First-principles data

the aqueous cleavage of the Si-O bond of SiF3-OPO(OH)2 (a cluster model of phosphosilicate glass) by HF with H3O⁺, 3 further explicit waters, etchant at 1 mol/L, its parts already together, associative path | r²SCAN-D4/SMD//B3LYP-D4 (remark: this method missed its lab check; the change with temperature is unreliable) | common logarithm of the transition-state theory (TST) rate per bond per second with 1 molar pre-associated etchant at 80 °C: 9.3
water attack facilitated by HF(aq) on the SiN_x model cluster Si(OH)3-NHSiH3 with rupture of the Si–N bond, 3 further explicit waters, etchant at 1 mol/L, associative path | r²SCAN-D4/SMD//B3LYP-D4 (remark: this method missed its lab check; the change with temperature is unreliable; ωB97M-V's Si-N barriers are far below those from measured etch rates) | log10 of the per-bond transition state theory rate in s⁻¹ at 80 °C in 1 M etchant: 4.7
H2SO4-mediated Si–N bond cleavage in the Si(NH2)2(OH)-NHSiH3 cluster model of SiN_x in water, 3 further explicit waters, etchant at 1 mol/L, its parts already together, associative path | LC-ωPBE-D3(BJ)/SMD//B3LYP-D4 (remark: this method missed its lab check; the change with temperature is unreliable; probably overstates the barrier, as another protonated group would leave first; ωB97M-V's Si-N barriers are far below those from measured etch rates) | common logarithm of the transition-state theory (TST) rate per bond per second with 1 molar pre-associated etchant at 80 °C: 7.6 | common logarithm of the transition-state theory (TST) rate per bond per second with 1 molar pre-associated etchant at 160 °C: 8.5
Si-F cleavage reaction between the OH⁻ anion and halogen-etched silicon in aqueous media (cluster model: Si(SiH3)3-F), 1 further explicit water, etchant at 1 mol/L, associative path | LC-ωPBE-D3(BJ)/SMD//B3LYP-D4 (remark: this method missed its lab check; the change with temperature is unreliable; rough, as its top isn't a saddle; with so few waters the separated reactants lie too high, so the etchant seems too reactive) | log10 of the per-bond transition state theory rate in s⁻¹ at 80 °C in 1 M etchant: 6.9
oxidation of the Si–H bond in SiHF2-H by H2O2 in aqueous solution, 3 further explicit waters, etchant at 1 mol/L, multistep oxidation | r²SCAN-D4/SMD//B3LYP-D4 (remark: this method missed its lab check; the change with temperature is unreliable) | log10 of the per-bond transition state theory rate in s⁻¹ at 80 °C in 1 M etchant: 6.2
GeH2(OH)-SiH3 + HO2⁻ reaction in aqueous solution (Ge–Si bond oxidation, SiGe cluster model), 3 further explicit waters, etchant at 1 mol/L, multistep oxidation | PBE0-D3(BJ)/SMD//B3LYP-D4 (remark: this method missed its lab check; the change with temperature is unreliable; ωB97M-V's barriers for Ge and SiGe are far above those from measured etch rates) | log10 of the per-bond transition state theory rate in s⁻¹ at 80 °C in 1 M etchant: 7.1
attack of aqueous HF2⁻ on the SiGeSn cluster model Si(SiH3)(SnH3)(OH)-SiH3 with cleavage of the Si–Si bond, 3 further explicit waters, etchant at 1 mol/L, associative path | PBE0-D3(BJ)/SMD//B3LYP-D4 (remark: this method missed its lab check; the change with temperature is unreliable; B3LYP-D4 and ωB97M-V disagree, so the saddle may be misplaced) | log10 of the per-bond transition state theory rate in s⁻¹ at 80 °C in 1 M etchant: -2.7
breaking of the Si-O bond in a cluster model of SiO2, Si(OH)2F-OSi(OH)3, on reaction with NH2O⁻ in the aqueous phase, 3 further explicit waters, etchant at 1 mol/L, associative path | ωB97M-V/C-PCM//B3LYP-D4 (remark: this method missed its lab check; the change with temperature is unreliable) | log10 of the per-bond transition state theory rate in s⁻¹ at 80 °C in 1 M etchant: 4.6
the aqueous cleavage of the Si-C bond of Si(OH)F2-CH3 (a cluster model of a low-k organosilicate) by F⁻, 3 further explicit waters, etchant at 1 mol/L, associative path | r²SCAN-D4/SMD//B3LYP-D4 (remark: this method missed its lab check; the change with temperature is unreliable) | log10 of the per-bond transition state theory rate in s⁻¹ at 80 °C in 1 M etchant: -9.0
bond-cleaving attack of water, assisted by F⁻, on the Si–N bond of the Si3N4 cluster model Si(NH2)2F-NHSiH3 in the aqueous phase, 3 further explicit waters, etchant at 1 mol/L, associative path | LC-ωPBE-D3(BJ)/SMD//B3LYP-D4 (remark: this method missed its lab check; the change with temperature is unreliable; probably overstates the barrier, as another protonated group would leave first; ωB97M-V's Si-N barriers are far below those from measured etch rates) | log10 of the per-bond transition state theory rate in s⁻¹ at 80 °C in 1 M etchant: 1.4
aqueous cleavage of the Ti-N bond of Ti(NH2)3-NHTi(NH2)3 (a cluster model of a nitrogen-rich nitride of Ti) by water, 3 further explicit waters, in pure water, hydrolysis | r²SCAN-D4/SMD//B3LYP-D4 (remark: this method missed its lab check; the change with temperature is unreliable; the metal has fewer neighbors than in many solids, so may react far more easily than its film; the metal may hold too few waters; ωB97M-V's barriers on metals are below measured ones; forms with a further bridge, which can be much lower, were left out) | log10 of the reaction rate per bond in 1/s from the Eyring equation for pure water at 80 °C: 8.3 | log10 of the reaction rate per bond in 1/s from the Eyring equation for pure water at 160 °C: 9.1
breaking of the Si-Ge bond in a cluster model of SiGe, SiH(GeH3)2-GeH3, on reaction with OH⁻ in the aqueous phase, 3 further explicit waters, etchant at 1 mol/L, associative path | LC-ωPBE-D3(BJ)/SMD//B3LYP-D4 (remark: this method missed its lab check; the change with temperature is unreliable; ωB97M-V's barriers for Ge and SiGe are far above those from measured etch rates) | log10 of the per-bond transition state theory rate in s⁻¹ at 80 °C in 1 M etchant: 1.9
aqueous cleavage of the Sb-O bond of Sb(OH)2-OSb(OH)2 (a cluster model of the native oxide of a III-V compound of Sb) by H2O2 (keeping its O-O bond), 3 further explicit waters, etchant at 1 mol/L, associative path | PBE0-D3(BJ)/SMD//B3LYP-D4 (remark: this method missed its lab check; the change with temperature is unreliable) | log10 of the per-bond transition state theory rate in s⁻¹ at 80 °C in 1 M etchant: 2.0
NH3-assisted hydrolysis of the Ge–Si bond in the SiGe cluster model Ge(SiH3)(OH)2-SiH3 in aqueous solution, 3 further explicit waters, etchant at 1 mol/L, associative path | ωB97M-V/C-PCM//B3LYP-D4 (remark: this method missed its lab check; the change with temperature is unreliable; ωB97M-V's barriers for Ge and SiGe are far above those from measured etch rates) | log10 of the per-bond transition state theory rate in s⁻¹ at 80 °C in 1 M etchant: -5.2
acid hydrolysis of the Sn–O bond in the SnO2 cluster model Sn(OH)2F-OSn(OH)3 by aqueous H3O⁺, 3 further explicit waters, etchant at 1 mol/L, hydrolysis | ωB97M-V/C-PCM//B3LYP-D4 (remark: this method missed its lab check; the change with temperature is unreliable; the metal has fewer neighbors than in many solids, so may react far more easily than its film; the metal may hold too few waters; ωB97M-V's barriers on metals are below measured ones; forms with a further bridge, which can be much lower, were left out) | log10 of the per-bond transition state theory rate in s⁻¹ at 80 °C in 1 M etchant: 5.5 | log10 of the per-bond transition state theory rate in s⁻¹ at 160 °C in 1 M etchant: 6.8
the aqueous cleavage of the Si-Si bond of SiH2(OH)-Si(SiH3)(GeH3)2 (a cluster model of SiGe) by HF, 3 further explicit waters, etchant at 1 mol/L, associative path | PBE0-D3(BJ)/SMD//B3LYP-D4 (remark: this method missed its lab check; the change with temperature is unreliable) | log10 of the per-bond transition state theory rate in s⁻¹ at 80 °C in 1 M etchant: 1.5
aqueous cleavage of the Sn-O bond of Sn(OH)3-OGa(OH)2(H2O) (a cluster model of an oxide of In, Ga, Zn or Sn, such as IGZO or ITO) by HCl, 3 further explicit waters, etchant at 1 mol/L, its parts already together, a path on which the metal first binds the new group | r²SCAN-D4/SMD//B3LYP-D4 (remark: this method missed its lab check; the change with temperature is unreliable; the metal has fewer neighbors than in many solids, so may react far more easily than its film; the metal may hold too few waters; ωB97M-V's barriers on metals are below measured ones; forms with a further bridge, which can be much lower, were left out) | common logarithm of the transition-state theory (TST) rate per bond per second with 1 molar pre-associated etchant at 80 °C: 5.7
the aqueous oxidation of the Si-H bond of Si(SiH3)(NH2)(OH)-H (a cluster model of silicon with nitrogen) by peracetic acid, 3 further explicit waters, etchant at 1 mol/L, multistep oxidation | r²SCAN-D4/SMD//B3LYP-D4 (remark: this method missed its lab check; the change with temperature is unreliable; probably overstates the barrier, as another protonated group would leave first) | log10 of the per-bond transition state theory rate in s⁻¹ at 80 °C in 1 M etchant: 7.1
Si–H bond cleavage in SiHF2-H by OH⁻ in aqueous solution, 3 further explicit waters, etchant at 1 mol/L, associative path | ωB97M-V/C-PCM//B3LYP-D4 (remark: this method missed its lab check; the change with temperature is unreliable; another path, with a much lower barrier, may be taken instead) | log10 of the per-bond transition state theory rate in s⁻¹ at 80 °C in 1 M etchant: 1.4
the aqueous cleavage of the Si-Ge bond of SiH2(GeH3)-GeH3 (a cluster model of SiGe) by HF2⁻ with NH4⁺, 3 further explicit waters, etchant at 1 mol/L, its parts already together, associative path | ωB97M-V/C-PCM//B3LYP-D4 (remark: this method missed its lab check; the change with temperature is unreliable; rough, as its top isn't a saddle; ωB97M-V's barriers for Ge and SiGe are far above those from measured etch rates) | common logarithm of the transition-state theory (TST) rate per bond per second with 1 molar pre-associated etchant at 80 °C: -2.3
wet-etch step in which aqueous F⁻ breaks the Y-O bond of the Y2O3 cluster model Y(OH)2(H2O)-OY(OH)2(H2O), 3 further explicit waters, etchant at 1 mol/L, a path on which the metal first binds the new group | LC-ωPBE-D3(BJ)/SMD//B3LYP-D4 (remark: this method missed its lab check; the change with temperature is unreliable; the metal has fewer neighbors than in many solids, so may react far more easily than its film; the metal may hold too few waters; ωB97M-V's barriers on metals are below measured ones; forms with a further bridge, which can be much lower, were left out) | log10 of the per-bond transition state theory rate in s⁻¹ at 80 °C in 1 M etchant: 2.5
hydrolytic cleavage of Si(CH3)2(OH)-OSi(OH)3 (model cluster for low-k SiOCH) at its Si–O bond with the aid of H3PO4 in aqueous medium, 3 further explicit waters, etchant at 1 mol/L, associative path | PBE0-D3(BJ)/SMD//B3LYP-D4 (remark: this method missed its lab check; the change with temperature is unreliable) | log10 of the per-bond transition state theory rate in s⁻¹ at 80 °C in 1 M etchant: -4.2 | log10 of the per-bond transition state theory rate in s⁻¹ at 160 °C in 1 M etchant: -3.0
F⁻-induced Si–O scission of Si(NH2)3-OSiH3 (SiON cluster model) in water, 3 further explicit waters, etchant at 1 mol/L, associative path | LC-ωPBE-D3(BJ)/SMD//B3LYP-D4 (remark: this method missed its lab check; the change with temperature is unreliable) | log10 of the per-bond transition state theory rate in s⁻¹ at 80 °C in 1 M etchant: -0.2
Si–O bond-breaking reaction of the SiO2 model cluster SiF3-OSi(OH)3 with HF and AcOH in water, 3 further explicit waters, etchant at 1 mol/L, its parts already together, associative path | PBE0-D3(BJ)/SMD//B3LYP-D4 (remark: this method missed its lab check; the change with temperature is unreliable) | common logarithm of the transition-state theory (TST) rate per bond per second with 1 molar pre-associated etchant at 80 °C: 7.0
Si–C bond-breaking reaction of Si(OH)3-CH2SiH3 (a cluster modeling SiC or SiCO) with F⁻ in water, 3 further explicit waters, etchant at 1 mol/L, associative path | ωB97M-V/C-PCM//B3LYP-D4 (remark: this method missed its lab check; the change with temperature is unreliable) | log10 of the per-bond transition state theory rate in s⁻¹ at 80 °C in 1 M etchant: -7.4
Si–Si bond rupture in aqueous medium with NH3 as the etching species (silicon represented by the cluster SiH2(SiH3)–SiH3), 3 further explicit waters, etchant at 1 mol/L, direct path with no adduct | r²SCAN-D4/SMD//B3LYP-D4 (remark: this method missed its lab check; the change with temperature is unreliable) | log10 of the per-bond transition state theory rate in s⁻¹ at 80 °C in 1 M etchant: -10.4
NH3-mediated Si–N bond cleavage in the Si(NHSiH3)2(OH)-NHSiH3 cluster model of SiN_x in water, 3 further explicit waters, etchant at 1 mol/L, associative path | ωB97M-V/C-PCM//B3LYP-D4 (remark: this method missed its lab check; the change with temperature is unreliable; ωB97M-V's Si-N barriers are far below those from measured etch rates) | log10 of the per-bond transition state theory rate in s⁻¹ at 80 °C in 1 M etchant: -4.1
the aqueous cleavage of the Si-O bond of SiF3-OSiF3 (a cluster model of SiO2) by HF with H3O⁺, 3 further explicit waters, etchant at 1 mol/L, its parts already together, associative path | PBE0-D3(BJ)/SMD//B3LYP-D4 (remark: this method missed its lab check; the change with temperature is unreliable; rough, as its top isn't a saddle) | common logarithm of the transition-state theory (TST) rate per bond per second with 1 molar pre-associated etchant at 80 °C: 4.2
the aqueous oxidation of the Si-Si bond of SiH(SiH3)2-SiH3 (a cluster model of silicon) by peracetic acid, 3 further explicit waters, etchant at 1 mol/L, one-step oxidation | PBE0-D3(BJ)/SMD//B3LYP-D4 (remark: this method missed its lab check; the change with temperature is unreliable) | log10 of the per-bond transition state theory rate in s⁻¹ at 80 °C in 1 M etchant: -2.7
wet-etch step in which aqueous F⁻ breaks the Si-Ge bond of the SiGe cluster model SiHF2-GeH3, 3 further explicit waters, etchant at 1 mol/L, associative path | ωB97M-V/C-PCM//B3LYP-D4 (remark: this method missed its lab check; the change with temperature is unreliable; ωB97M-V's barriers for Ge and SiGe are far above those from measured etch rates) | log10 of the per-bond transition state theory rate in s⁻¹ at 80 °C in 1 M etchant: 6.1
the aqueous cleavage of the Si-N bond of Si(NH2)3-NHSiH3 (a cluster model of silicon nitride) by F⁻, 3 further explicit waters, etchant at 1 mol/L, associative path | ωB97M-V/C-PCM//B3LYP-D4 (remark: this method missed its lab check; the change with temperature is unreliable; ωB97M-V's Si-N barriers are far below those from measured etch rates) | log10 of the per-bond transition state theory rate in s⁻¹ at 80 °C in 1 M etchant: -2.8
aqueous cleavage of the Sb-O bond of Sb(OH)2-OSb(OH)2 (a cluster model of the native oxide of a III-V compound of Sb) by HF2⁻, 3 further explicit waters, etchant at 1 mol/L, associative path | r²SCAN-D4/SMD//B3LYP-D4 (remark: this method missed its lab check; the change with temperature is unreliable) | log10 of the per-bond transition state theory rate in s⁻¹ at 80 °C in 1 M etchant: 7.7